the reaction Al(CH3)* → Al* + CH3* on Ru(0001) / harmonic transition-state theory on rev-vdW-DF2 (remark: this method missed its lab check on barriers) / log10 of the forward rate constant in s⁻¹ at 200 °C 3.5 / log10 of the forward rate constant in s⁻¹ at 300 °C 4.9 / log10 of the forward rate constant in s⁻¹ at 400 °C 5.9 / log₁₀(k_−1/s⁻¹), reverse step, per site with θ = 1 for each reacting adsorbate, T = 300 °C 7.7
dissociation of adsorbed CH2NH2 into adsorbed CH2NH and H on Mo(110) / harmonic transition-state theory on RPBE//rev-vdW-DF2 / log10 of the forward rate constant in s⁻¹ at 200 °C 4.1 / log10 of the forward rate constant in s⁻¹ at 300 °C 5.6 / log10 of the forward rate constant in s⁻¹ at 400 °C 6.7 / log₁₀(k_−1/s⁻¹), reverse step, per site with θ = 1 for each reacting adsorbate, T = 300 °C -1.8
the reaction NH* → H* + N* on Rh(111) precovered with 7.9 NH per nm², 1.01 nm² cell / harmonic transition-state theory on optB88-vdW//rev-vdW-DF2 (remark: the same calculation in rev-vdW-DF2 missed its lab check on clean surfaces' barriers; the layer rearranges into a higher form than its reference, and a lower one may exist) / log10 of the forward rate constant in s⁻¹ at 200 °C 2.1 / log10 of the forward rate constant in s⁻¹ at 300 °C 4.1 / log10 of the forward rate constant in s⁻¹ at 400 °C 5.5 / log₁₀(k_−1/s⁻¹), reverse step, per site with θ = 1 for each reacting adsorbate, T = 300 °C 6.0